DFT results

Within hybrid DFT (HSE06), a Si monovacancy in the vicinity of the Si0.75Ge0.25(001)/SiO2 interface with Si0.75Ge0.25 biaxially strained to the Si lattice parameter (2.2 Å deep in Si0.75Ge0.25 from interface 1, site coordinated by 1 Ge and 3 Si) (remark: one site in one model; shallow levels aren't counted; includes a wider rearrangement of the stack; the carrier is trapped on other atoms nearby; its rebonding leaves an atom further out short of a bond) is found to have an energetically favoured charge state with E_F at the top of the Si0.75Ge0.25 valence band of 0.00 e and a most stable defect charge when the Fermi energy is at the bottom of the Si0.75Ge0.25 conduction band of -1 e.